Calculated properties

clean Al0.5Ga0.5N(10-10), reaction NH3(g) → NH2* + H* (dissociative adsorption; NH2 goes to the Ga atom and H to the N atom) at two bonded surface atoms (bare Ga and bare N), 1.27 nm² cell; r²SCAN+rVV10 (remark: one random arrangement of the alloy; the adsorbed state is at another site); ZPE contribution to the surface reaction barrier E_a, referenced to the adsorbed reactant: -0.15 eV; ΔE_ZPE of adsorption, prior to reaction: 0.12 eV
*CH₃CH₂CH₃ → *CH₃CH₂CH₂ + *H on the Al/Rh-terminated RhAl(110) facet; r²SCAN+rVV10//rev-vdW-DF2 (remark: the same calculation in rev-vdW-DF2 missed its lab check); barrier height from the adsorbed reactant to the transition state: 0.82 eV; E_TS − E(gas-phase reactant): 0.36 eV
clean Mo(110), reaction MoCp2H2 → MoH(C5H5)2* + H* (MoCp2H2 = bis(cyclopentadienyl)dihydridomolybdenum), lateral cell area 1.12 nm², under 10 Pa of gas; transition-state theory on r²SCAN+rVV10 (remark: this method missed its lab check on sticking probabilities; a lower path may exist; the product isn't quite the equation's; the saddle may be that of another motion); log10 of the reverse rate constant in s⁻¹ at 250 °C: 2.1
InGaZnO₄ in the amorphous state, Zn atom (neighbours O at 1.97, 1.99, 2.01, 2.09 and 2.30 Å; nearest metal Ga at 2.95 Å; 2.18 Å from the defect) at interstitial H (charge +1; as a hydroxyl; nearest metals Zn at 2.2 Å, Zn at 2.4 Å, Zn at 2.7 Å, In at 2.7 Å and In at 2.9 Å); r²SCAN ΔSCF (remark: not checked against measurements; a learned potential made the glass; without the cell's charged background, about 0.2 eV higher per unit of positive charge); Zn 2p core-level binding energy shift relative to the Zn average in the defect-free film: 0.10 eV
a-SiO₂ (4.1 OH/nm²), reaction O-H* + Ir(acac)3 → O-Ir(acac)2* + Hacac (Ir(acac)3 = tris(acetylacetonato)iridium) at a full inhibitor layer of (dimethylamino)trimethylsilane (bound by SiMe3(NMe2) + H* → SiC3H9* + C2H7N; 2.8 per nm²), lateral cell area 1.45 nm², under 10 Pa of gas; transition-state theory on HSE06-D3(BJ)//r²SCAN+rVV10 (remark: not checked against measurements; crowded by its periodic images; from a constrained structure, not a true saddle; one patch of a glass that a learned potential made; the slab has a lower form; with estimated vibrations); Arrhenius activation energy E_a with the adsorbed state as initial state, T = 250 °C: 4.97 eV; log10 of the forward rate constant from the adsorbed state (s⁻¹) at 250 °C: -37.4
amorphous indium gallium zinc oxide with an atomic ratio of In:Ga:Zn = 1:1:4, O atom (bonded to 2 In and 1 Zn at 1.89 to 2.05 Å), quenched sample no. 1, free of defects; HSE06 on r²SCAN geometries (remark: such values missed their lab check; a learned potential made the glass); electric quadrupole coupling constant C_Q of the O-17 nucleus: 5.11 MHz
gaseous GaCl2(Me-amd), name: dichloro(N,N'-dimethylacetamidinato)gallium; ωB97X-D3(BJ); center-to-ligand Ga-Cl separation: 2.147 Å; center-to-ligand Ga-N separation: 1.971 Å; Cl-Ga-Cl bond angle: 115 degrees; Cl-Ga-N bond angle: 116 degrees; N-Ga-N bond angle: 67 degrees
Cu(111) with 1.1 H per nm² on its terrace, etch step *Cu + *H → CuH(g) (the Cu is an adatom, and takes H from the terrace), 0.88 nm² cell; r²SCAN+rVV10 (remark: not checked against measurements; a higher saddle may lie on the way; the product is barely a minimum); E_a,rev (from the adsorbed products): 0.02 eV
doubly H-occupied O vacancy in amorphous indium gallium oxide (In/Ga = 1/2), mean of the values at the individual sites; HSE06 (relaxed in HSE06) + transition-state theory with r²SCAN prefactors (remark: a learned potential made the glass; not checked against measurements); lg(k/s⁻¹) for the lowest-barrier H jump from metal to metal at 100 °C in charge state 0: 1.4; lg(k/s⁻¹) for the lowest-barrier H jump from metal to metal at 250 °C in charge state 0: 4.8; lg(k/s⁻¹) for the lowest-barrier H jump from metal to metal at 400 °C in charge state 0: 6.7
the transition state for diffusion of H into the Ir(111) surface, 1.7 H atoms/nm², between its most stable site on the surface and that up to 2.15 Å deep; rev-vdW-DF2; H height above the topmost atoms of the clean surface: -1.20 Å; minimum H–Ir interatomic distance: 1.63 Å; Bader net atomic charge Q(H): -0.03 e
zincblende AlSb, sodium substitutional on aluminum (Na(Al)); r²SCAN+rVV10; number of unpaired electrons in the 0 charge state: 0.0; number of unpaired electrons in the -1 charge state: 1; number of unpaired electrons in the -2 charge state: 0.0; on-site magnetic moment of Na in the -1 charge state, integrated over the PAW sphere: 0.01 μB
V_O near the a-HfO₂/a-InGaZn₄O₇ interface, 0.6 Å from interface 1 on the amorphous InGaZn₄O₇ side; DFT-HSE06 (remark: one site in one model; shallow levels aren't counted; a nearby site is lower; a lower state of another sort isn't counted; includes a wider rearrangement of the stack; a lower structure may be missing); stable charge state q for any E_F in the a-InGaZn₄O₇ gap: 2 e
Sc substituting for Al at the asymmetric 35.4° grain boundary (1 -4 1)/(-11 -4 5) (Σ27) in L12 Al3Sc, antisites at 3.76 at./nm² in the lowest-energy distribution found; LAK + Landauer transport (remark: the same calculation in r2SCAN missed its lab check on pure metals' clean boundaries; includes any change in the boundary's own structure); ΔRA relative to the clean boundary: 0.3 fΩ m²
Si substituting for Ni at the coincidence interface of NiAl(110) with Si-terminated 3C-SiC(111), interfacial solute density of one atom per 1.16 nm², 10:14 surface cells in coincidence at 10.9°, SiC side strained by 1.4% and -0.6%; DFT-PBEsol (remark: the same calculation in r2SCAN missed its lab check; an idealized interface, with no sites tried inside the SiC); solute-induced change in the work of separation per solute atom in the Rice-Wang model, solute on the NiAl side after fracture (negative = embrittling): -0.40 eV
O interstitial near the amorphous Al₂O₃/amorphous InGaZnO₄ interface, a-Al₂O₃ side, 5.0 Å from interface 2, nearest neighbors 2 Al and 1 O (q = 0), 3 Al (q = -2); DFT-HSE06 (remark: one site in one model; a metastable level; not converged with the cell's size; this method missed its lab check; includes rebonding); configuration-coordinate difference ΔQ between the 0 and -1 charge states: 16.7 amu^½ Å
rutile cell of 8 TiO₂ formula units with 2 Ti replaced with Y and 1 O atom removed, lowest-energy ordering sampled, (110) thin film, biaxial misfit strain of 0%, Imm2 structure, undistorted rutile axes labeled so that a ≤ b, clamped single domain at 0 K; DFT (LDA) (remark: the same calculation in r2SCAN+rVV10 missed its lab check; for one orientation of the dopants; undoped rutile TiO2 comes out much too soft); out-of-plane differential permittivity averaged over fields from −1 to +1 MV/cm: 13.9; induced polarization along the film normal at E = 1 MV/cm: 1.15 μC cm⁻²; energy density ∫E dP on charging to 1 MV/cm along the surface normal: 0.57 J/cm³